Computed values

Task: estimate the SevenNet-0 (machine-learned potential) result for VFeC (space group P3m1, No. 156).
Answer: bulk modulus B 202 GPa